{"compound": "Zn2SrN2", "space_group": "P-3m1", "system": "(10-11) surface plane", "method": "r2SCAN meta-GGA", "valence band maximum below the vacuum level [eV]": 3.0}